Simulation summary

With r2SCAN meta-GGA, we obtain for BiAsO4 (bismuth arsenate) (space group I4_1/a, #88) a bulk modulus K of 143 GPa.